Calculated properties

amorphous multicomponent oxide with In, Ga and Zn cations in a mole ratio of 5:1:3, O atom (of a hydroxyl; neighbours In at 2.24 Å (which has 5 O), In at 2.25 Å (6 O), In at 2.26 Å (5 O); H at 1.023 Å; 1.02 Å from the defect) at an O vacancy holding two H (charge +2; as one H on metal and a hydroxyl; the missing O was bonded to 2 In and 2 Zn; nearest metals In at 1.9 Å, Zn at 2.1 Å, Zn at 2.2 Å, In at 2.6 Å and Zn at 3.7 Å) by LAK on r2SCAN geometries (remark: such values missed their lab check; a learned potential made the glass) → ¹⁷O NMR quadrupolar coupling parameter C_Q -3.53 MHz, quadrupole asymmetry parameter η 0.66
amorphous indium-gallium oxide (2:1 In:Ga), O atom (bonded to 3 In and 1 Ga; 2.57 Å from the defect) at an O vacancy with one H 2.8 Å away (charge -1; as H on metal; the missing O was bonded to 2 In and 2 Ga; the metals nearest to the vacant site are In at 1.8 Å, Ga at 1.9 Å, In at 2.2 Å, Ga at 2.5 Å and Ga at 3.6 Å) by HSE06 on r2SCAN geometries (remark: such values missed their lab check; a learned potential made the glass; metals trap two of the electrons, and in HSE06 such forms are almost never as stable as charge +1; includes a lasting rearrangement of the glass) → ¹⁷O NMR quadrupolar coupling parameter C_Q -3.19 MHz
a bilayer of SnSSe (Se-Sn-S from the bottom) on GaSe sliding from AbbA BaC to AbbA CbA stacking, sites lettered from the bottom, anions in capitals, strained to a common lattice by rev-vdW-DF2 (remark: not checked against measurements; sensitive to the choice of valence shells) → interlayer binding energy (in AbbA CbA stacking) 16.80 meV/Å², sliding barrier out of AbbA CbA stacking 17.99 meV per unit cell, sliding barrier per area (out of AbbA CbA stacking) 1.461 meV/Å², interlayer sliding barrier out of the AbbA BaC stacking 13.84 meV per unit cell, peak interlayer shear stress (out of AbbA CbA stacking) 327 MPa
clean Cu(100), surface Cu atom (bonded to 8 Cu, and to C and In of the adsorbate; 0.2 Å above the adsorbate-free surface's top heavy atom; one of 2 alike) beside reacted InMe3 (split into CH3In (on Cu) and 2 × CH3 (on Cu)), coverage 0.99 × 10¹⁴ cm⁻² by RPBE ΔSCF on r2SCAN+rVV10 geometries (remark: its lab check passed, but had no case like this; other products may be lower) → BE(Cu 2p3/2) relative to the Fermi edge with single-line experimental calibration 932.77 eV, copper 2p3/2 core-electron binding energy shift (ΔCEBE) from the same level in the substrate -0.04 eV
hydrogen-covered (100) face of Si₀.₅Ge₀.₅ (2×1 phase, one H bound to each dimer atom), band of the bend of SiH bonded to three Ge (2 modes per cell) at the reacting site before the step Si-H* + HfCl4 → Si-HfCl3* + HCl, cell covering 1.2 square nanometres by rev-vdW-DF2 (remark: not checked against measurements; one random arrangement of the alloy) → IR intensity per cell from the dynamic dipole normal to the surface 0.3 km/mol
amorphous Ga-Zn oxide (Ga:Zn = 1:1), H atom (neighbours Ga at 1.54 Å (which has 3 O); nearest O at 2.24 and 2.56 Å) at interstitial H (charge -1; as H on metal; nearest metals Ga at 1.5 Å, Zn at 2.8 Å, Zn at 2.9 Å, Ga at 3.1 Å and Ga at 3.2 Å) by LAK on r2SCAN geometries (remark: such values missed their lab check, which had only other elements; a learned potential made the glass; usually not the lowest form at this charge) → ²H C_Q 0.076 MHz, quadrupole asymmetry parameter η 0.05
tetragonal SrTiO₃(001) surface with SrO termination, bare to begin with, plus 0.8 adsorbed HBr per nm², simulation cell with a 1.21 nm² cross-section parallel to the surface by RPBE//r2SCAN+rVV10 → vacuum level shift relative to the unmodified surface, referenced to the electrostatic potential deep in the slab 1.23 eV
orthorhombic Sb₂Se₃ (Pnma, No. 62), Na interstitial defect (Naᵢ), chemical potentials referenced to the elemental phases by HSE06 hybrid DFT (remark: a lower state may be missing; not checked against measurements) → formation energy with the Fermi level at midgap -1.09 eV, lowest-formation-energy charge state at midgap 1 e, formation energy (charge +1, Fermi level at VBM) -1.81 eV
tetragonal GaAlSb₂ (P-4m2, No. 115), substitutional Fe impurity at the Al site (FeAl), chemically ordered alloy by DD-RSH-CAM (remark: spin-orbit coupling matters here, and is left out; may be too deep; less sure for a partly filled d or f shell; this method missed its lab check) → trap level E_t − E_v (0/−1) 0.20 eV, trap depth E_c − E_t (0/−1) 0.97 eV
4H-SiC, defect pair of a substitutional P impurity at the C site and a substitutional Mg impurity at the Si site (PC–MgSi), 4H, charge state +1, spin 1, kk configuration on C and Si sites, near-Cs symmetry by r2SCAN on HSE06 geometries → net unpaired spin on all carbon atoms combined 1.70 electrons, net unpaired spin on all magnesium atoms combined 0.09 electrons, net unpaired spin on all phosphorus atoms combined 0.12 electrons, net unpaired spin on all silicon atoms combined 0.09 electrons
amorphous In-Ga-Zn oxide (In:Ga:Zn = 3:2:1), In atom (bonded to 6 O at 2.11 to 2.28 Å) (the higher in coupling of 2 such), defect-free, quenched sample 5 by r2SCAN meta-GGA (remark: such values missed their lab check, which had only other elements; a learned potential made the glass) → ¹¹⁵In quadrupolar coupling constant C_Q 174 MHz, quadrupole asymmetry parameter η 0.68
GaN, defect pair of a substitutional P impurity at the N site and a substitutional Mg impurity at the Ga site (PN–MgGa), charge 0, spin 1/2, about C3v symmetry, nucleus: Ga with 3 N at 1.92 to 1.95 Å and 1 P at 2.23 Å, 2.23 Å from the atom with the most spin, mean of 3 alike by r2SCAN on HSE06 geometries (remark: the sign means little, as η is near 1) → nuclear quadrupole coupling constant (NQCC) of gallium-69 9.80 MHz
cubic C (Fd-3m, No. 227), carbon vacancy at the Frank partial dislocation bounding an extrinsic stacking fault, Burgers vector 1/3⟨111⟩, line along ⟨110⟩, fault plane (111), core structure: 5/7 ring, with every atom fourfold, one defect per 10.1 Å of line by HSE06 on r2SCAN geometries (remark: the same calculation in r2SCAN missed its lab check in Si) → binding energy to the dislocation (positive = attractive) for a mid-gap Fermi level, charge state 0 at the core and -1 in the bulk 6.67 eV, dislocation binding energy of the defect with charge 0, positive if attractive 7.05 eV, dislocation binding energy of the defect with charge -1, positive if attractive 5.70 eV
the gas-phase abstraction Si(CH3)3(N(CH3)2) + CF3 → Si(CH2)(CH3)2(N(CH3)2) + CHF3 by ωB97M-V//ωB97X-D3(BJ) → H(products) − H(reactants) at 298 K -21.5 kJ mol⁻¹, ΔG_rxn (100 °C, 1 bar) -22.3 kJ mol⁻¹, ΔG_rxn (200 °C, 1 bar) -22.4 kJ mol⁻¹, ΔG_rxn (300 °C, 1 bar) -22.4 kJ mol⁻¹, ΔG_rxn (400 °C, 1 bar) -22.5 kJ mol⁻¹
amorphous indium-zinc oxide (2:1 In:Zn), In atom (bonded to 6 O; 3.92 Å from the defect) at an O vacancy holding one H (charge +1; as H on metal; the missing O was bonded to 3 In and 1 Zn; nearest metals In at 2.1 Å, Zn at 2.4 Å, In at 2.6 Å, In at 2.7 Å and In at 3.0 Å) by HSE06 on r2SCAN geometries (remark: such values missed their lab check, which had only other elements; a learned potential made the glass; includes a lasting rearrangement of the glass) → ¹¹⁵In quadrupolar coupling constant C_Q -162 MHz
the aqueous cleavage of the Sc-O bond of Sc(OH)2(H2O)-OSi(OH)3 (a cluster model of a silicate of Sc) by HF2⁻, 3 further explicit waters, etchant at 1 mol/L, a path on which the metal first binds the new group by LC-ωPBE-D3(BJ)/SMD//B3LYP-D4 (remark: this method missed its lab check; includes the metal's uptake of water; the metal may hold too few waters; forms with a further bridge, which can be much lower, were left out) → G_rel of the reactant complex (RC) at 25 °C, with the infinitely separated reactants set to zero -61.2 kJ mol⁻¹, activation free energy from the separated reactants to the first transition state (Sc–F bond formation) at 25 °C -34.3 kJ mol⁻¹, G_rel of the 1st intermediate (intact bond, new metal-bound group other than H2O, T = 25 °C, referenced to separated reactants) -87.9 kJ mol⁻¹, Gibbs free energy change ΔG on going from the separated reactants to the second TS (Sc–F bond formation) at 25 °C -56.1 kJ mol⁻¹, relative Gibbs energy ΔG of INT2 (bond uncleaved, incoming non-water group bound to the metal, 25 °C, separated reactants as zero) -106.2 kJ mol⁻¹, Gibbs free energy of TS3 (2 H transfers) relative to the separated reactants at 25 °C -84.6 kJ mol⁻¹
GaAs, substitutional Au impurity at the Ga site (AuGa), overall spin moment 3 μB when the defect charge is +1, 2 μB when it is 0 by DD-r2SCAN + one-dimensional multiphonon theory with HSE06 coupling (remark: the spin is unsure; such values missed their lab check badly, and real capture can be far faster) → hole capture cross section by direct multiphonon emission at 300 K for the defect in charge state 0 3.8e-15 cm²
rutile SnO2 (P42/mnm), Tc on Sn's site, charge +1, spin 1, about C2h symmetry, nucleus: Sn with 6 O at 2.05 to 2.13 Å, 3.74 Å from the atom with the most spin, mean of 2 alike by r2SCAN on HSE06 geometries → N↑ − N↓ in the atom's Voronoi cell 0.004 electrons
surface reaction MoCl₅(ads) + SiI₃(ads) → MoCl₄(ads) + SiClI₃(ads) on Si-terminated Mo₅Si₃(110) by harmonic transition-state theory on r2SCAN+rVV10//rev-vdW-DF2 (remark: the same calculation in rev-vdW-DF2 missed its lab check on barriers; a bond is so stretched that an adsorbate may be little more than its pieces; the saddle has no imaginary mode on a rigid slab; further bonds break past the saddle) → log10 of the reverse reaction rate per site in s⁻¹ at unit coverages and 300 °C -3.6
the aqueous cleavage of the In-N bond of In(OH)2(H2O)-NHIn(OH)2(H2O) (a cluster model of InN) by HF, 3 further explicit waters, etchant at 1 mol/L, a path on which the metal first binds the new group by ωB97M-V/C-PCM//B3LYP-D4 (remark: this method missed its lab check; the metal has fewer neighbors than in many solids, so may react far more easily than its film; the metal may hold too few waters; ωB97M-V's barriers on metals are below measured ones; forms with a further bridge, which can be much lower, were left out) → largest free energy barrier at 25 °C measured from the reactants or any preceding minimum 58.7 kJ mol⁻¹, log10 of the pseudo-first-order Eyring rate constant per bond in s⁻¹ at 25 °C and 1 mol/L etchant 2.5
interstitial hydrogen near the interface between amorphous HfO₂ and the underlying amorphous In₂O₃, host a-In₂O₃, depth from interface 1: 3.2 Å, bonded neighbors: 1 O at q = +1, 1 In at q = -1 by HISS (remark: one site in one model; shallow levels aren't counted) → most stable charge state over the full E_F range of the a-In₂O₃ bandgap 1 e
amorphous multicomponent oxide with In, Ga and Zn cations in a mole ratio of 1:4:1, O atom (bonded to 1 In, 1 Ga and 1 Zn; 3.89 Å from the defect) at interstitial H (charge -1; as a hydroxyl; nearest metals Ga at 2.4 Å, Ga at 2.5 Å, Ga at 2.6 Å, Ga at 3.0 Å and In at 3.1 Å) by LAK on r2SCAN geometries (remark: such values missed their lab check; a learned potential made the glass; metals trap two of the electrons, and in HSE06 such forms are almost never as stable as charge +1) → ¹⁷O NMR quadrupolar coupling parameter C_Q 4.53 MHz
SiCl₂I* dissociation to SiCl₂* + I* over Si-terminated HfSi(210) (lattice constants b < c < a) by harmonic transition-state theory on optB88-vdW//rev-vdW-DF2 (remark: the same calculation in rev-vdW-DF2 missed its lab check on barriers) → log10 k_f(200 °C) in s⁻¹ 11.7, log10 k_f(300 °C) in s⁻¹ 11.9, log10 k_f(400 °C) in s⁻¹ 12.0, log10 of the reverse reaction rate per site in s⁻¹ at unit coverages and 300 °C 9.9
the gas-phase ligand exchange Cu(dmap)2 + SiH2Cl2 → CuH(dmap) + SiHCl2OCH(CH2N(CH3)2)(CH3), dmap: 1-dimethylamino-2-propoxide by transition-state theory with Eckart tunneling on ωB97M-V//ωB97X-D3(BJ) (remark: not checked against measurements; overstated, as the saddle lies below the reactants) → log10(k_∞/k_coll) at 100 °C -2.5, log10(k_∞/k_coll) at 200 °C -3.5, log10(k_∞/k_coll) at 300 °C -4.2, log10(k_∞/k_coll) at 400 °C -4.6